GdAgPb (#194) was studied in PET-OMat-S (machine-learned potential), where its formation energy per atom equals -0.40 eV atom⁻¹.
Within PET-MAD-S 1.6 (machine-learned potential), ordered Mg0.5Zn0.5O (#156) (-3% uniaxial strain along [0001]) is found to have a cell volume per atom of 11.7 Å3/atom.